Simulation summary

DFT (PBEsol) gives a neutral N_Cr center (8-fold site) in chromium nitride (Cr8N) (P4_2/mnm, tetragonal) (simulation box of 36 atoms) a degree of spin polarisation around E_F of -0.13 %, a cell spin magnetic moment of 0.552 Bohr magnetons and a highest spin magnetic moment among all atomic sites of 0.276 Bohr magnetons.
DFT (PBEsol) predicts that an intermetallic Sc4Ru3Fe(100) slab (I4/mmm, tetragonal) (8.9-Å-thick slab) (remark: doubtful) has a degree of spin polarisation around E_F of -32.89 %.
r²SCAN+rVV10 predicts that a neutral B interstitial in CoPd8 (I4/mmm) (27-atom cell) (remark: doubtful) has a degree of spin polarisation around E_F of -27.10 % and a cell spin magnetic moment of 11.72 Bohr magnetons.
hybrid DFT (HSE06) predicts that a Mn_Cu center in intermetallic ScNiCu (I4mm, tetragonal) (substituted fraction x = 1/9) has a degree of spin polarisation around E_F of 16.02 %, a cell spin magnetic moment of 8.729 Bohr magnetons and a highest spin magnetic moment among all atomic sites of 4.275 Bohr magnetons.
hybrid DFT (HSE06) gives Fe substituting for V in Ti5VN3 (Cmmm) (1 in 4) a degree of spin polarisation around E_F of -8.22 % and a highest spin magnetic moment among all atomic sites of 3.265 Bohr magnetons.
hybrid DFT (HSE06) predicts that a Ti_Eu center in europium lanthanum iodide (EuLaI4) (C2/c, monoclinic) (substituted fraction x = 1/4) has a degree of spin polarisation around E_F of 37.26 %, a cell spin magnetic moment of 23.67 Bohr magnetons and a highest spin magnetic moment among all atomic sites of 6.986 Bohr magnetons.
DFT (PBEsol) predicts that an intermetallic Co2Pd2Ni3(11-20) slab (R3m, rhombohedral) (5.1-Å-thick slab) has a degree of spin polarisation around E_F of -74.30 % and a highest spin magnetic moment among all atomic sites of 2.024 Bohr magnetons.
HISS predicts that a (110) film of EuIn4 (about 9 Å thick, with Tl for the outermost In) (remark: doubtful) has a degree of spin polarisation around E_F of -0.39 %.
MGGAC predicts that intermetallic Mo2Mn3Fe (R-3m, rhombohedral) has a degree of spin polarisation around E_F of 25.93 % and a highest spin magnetic moment among all atomic sites of 2.174 Bohr magnetons.
DFT (r2SCAN) gives Pd substituting for V in MgV2O4 (I41/amd) (1 in 8) a degree of spin polarisation around E_F of -3.89 %, a cell spin magnetic moment of 1.153 Bohr magnetons and a highest spin magnetic moment among all atomic sites of 1.615 Bohr magnetons.
hybrid DFT (HSE06) predicts that the (100) surface of ErCu2Si2 (I4/mmm) (5.9 Å film) has a degree of spin polarisation around E_F of 9.36 % and a highest spin magnetic moment among all atomic sites of 3.033 Bohr magnetons.
DFT (PBEsol) predicts that a Zn_Co center in intermetallic NbVCo2 (P4/mmm, tetragonal) (substituted fraction x = 1/16) (remark: doubtful: the cells may be in different spin or electronic states, so their differences needn't come from the stated change) has a degree of spin polarisation around E_F of 6.82 %, a cell spin magnetic moment of 3.15 Bohr magnetons and a highest spin magnetic moment among all atomic sites of 0.773 Bohr magnetons.
DFT (PBEsol) predicts that an intermetallic Nd2Cu2Cd(110) slab (Cmmm, orthorhombic) (4.0-Å-thick slab) has a degree of spin polarisation around E_F of 84.86 % and a highest spin magnetic moment among all atomic sites of 3.481 Bohr magnetons.
DFT (PBEsol) gives the (100) surface of Rb3NiO2 (P42/mnm) (6.2 Å film) (remark: doubtful) a degree of spin polarisation around E_F of -84.32 %.
DFT (PBEsol) predicts that HfMnSi (Pnma) (remark: doubtful: the average over energy may be far from the value at the Fermi level itself, and can even change the other way) has a degree of spin polarisation around E_F of 17.74 %.
DFT-LDA gives a Zn_Al center (site 2 of 2) in intermetallic TaCo4Al3 (I4/mmm, tetragonal) (substituted fraction x = 1/12) (remark: doubtful) a degree of spin polarisation around E_F of 11.48 % and a cell spin magnetic moment of 5.963 Bohr magnetons.
DFT (r2SCAN) gives a neutral F interstitial in VF3 (Pm-3m) (32-atom cell) a degree of spin polarisation around E_F of 96.38 %, a cell spin magnetic moment of 15 Bohr magnetons and a highest spin magnetic moment among all atomic sites of 1.592 Bohr magnetons.
r²SCAN-L gives a Co_Pd center (next to 2 Au and 10 Pd) in intermetallic Pd7Au (Fm-3m, cubic) (14.3% Co doping) (remark: doubtful) a degree of spin polarisation around E_F of -31.91 % and a cell spin magnetic moment of 4.008 Bohr magnetons.
r²SCAN+rVV10 gives an intermetallic FePtCu2(100) slab (I-4m2, tetragonal) (3.7-Å-thick slab) (remark: doubtful) a degree of spin polarisation around E_F of -57.11 %.
hybrid DFT (HSE06) gives a Pb_Ag center (next to 4 Ag, 5 Co and 3 Cu) in intermetallic Co2Ag2Cu3 (Cm, monoclinic) (substituted fraction x = 1/10) (remark: doubtful: the cells may be in different spin or electronic states, so their differences needn't come from the stated change) a degree of spin polarisation around E_F of -14.75 %, a cell spin magnetic moment of 19.16 Bohr magnetons and a highest spin magnetic moment among all atomic sites of 2.033 Bohr magnetons.
DFT (r2SCAN) gives sodium rhodium fluoride (NaRhF6) (Fm-3m, cubic) a degree of spin polarisation around E_F of -99.94 % and a highest spin magnetic moment among all atomic sites of 1.087 Bohr magnetons.
hybrid DFT (HSE06) gives Y2Co4Si3P (P4mm, tetragonal) (remark: doubtful: the average over energy may be far from the value at the Fermi level itself, and can even change the other way) a degree of spin polarisation around E_F of 2.36 %.
DFT (PBEsol) predicts that a (110)-oriented film of intermetallic MgPd2Cu (around 11 angstroms thick, outermost copper swapped out for manganese) (remark: doubtful) has a degree of spin polarisation around E_F of -15.64 %.
DFT (PBEsol) gives a Sn_Bi center in intermetallic Y6CuBi2 (P31m, trigonal) (substituted fraction x = 1/6) a degree of spin polarisation around E_F of -0.84 % and a highest spin magnetic moment among all atomic sites of 0.258 Bohr magnetons.